Simulation summary

| Compound | Symmetry | System | Theory | Computed minimum direct band gap [eV] |
|---|---|---|---|---|
| CaBiS2Br | C2/m | +3% biaxial strain in the (010) plane, other dimensions held | DFT-HSE06 | 2.861 |